{"formula": "a-O₀.₆Y₀.₄", "case": "Yb_Y, site-mean value, Fermi energy at the valence band edge, chemical potentials from face-centered cubic ytterbium and hexagonal close-packed yttrium", "xc": "DFT-r2SCAN", "remark": "the same calculation in HSE06 failed its lab check; a learned potential made the glass; a lower structure may be missing", "formation energy of the defect with charge +1 [eV]": 0.89}
{"formula": "a-Al₀.₄₂₈₆O₀.₄₂₈₆N₀.₁₄₂₉", "case": "Ti_Al, site average", "xc": "DFT-r2SCAN", "remark": "the same calculation in HSE06 failed its lab check in oxides; a learned potential made the glass", "(0/+) CTL above the VBM [eV]": 2.26, "(−/0) CTL above the VBM [eV]": 3.78}
{"formula": "a-Ge₀.₁₃As₀.₃₈Se₀.₄₉", "xc": "r2SCAN with HSE06's shift", "remark": "a learned potential made the glass", "n(1550 nm)": 2.881}
{"formula": "a-Ge₀.₂₅As₀.₁₇Te₀.₁₄Se₀.₄₄", "xc": "r2SCAN+rVV10", "remark": "a learned potential made the glass; its conductivities tend to be high", "Cahill-Pohl lower limit to the thermal conductivity at 300 K [W/(m K)]": 0.27, "high-T Cahill-Watson-Pohl minimum thermal conductivity [W/(m K)]": 0.28, "speed of sound (longitudinal) [km s⁻¹]": 2.29, "shear-wave velocity VS [km s⁻¹]": 1.28}